Simulation summary

amorphous SiO2 with 4.1 OH per nm², band of the O-H stretch of hydrogen-bonded OH bonded to Si (the highest in wavenumber of 3 such; one mode per cell) at the reacting site before the step O-H* + O-Hf(C5H5)(NMe2)2* → (O)2Hf(C5H5)(NMe2)* + HNMe2 (earlier: HfCp(NMe2)3 binds at O-H and loses NMe2 as HNMe2), 1.5 nm² cell by r2SCAN+rVV10 (remark: such values missed their lab check in r2SCAN+rVV10; one small patch, and a learned potential made the glass; rough for a hydrogen-bonded group) → fundamental frequency in the Morse oscillator model 3306 cm-1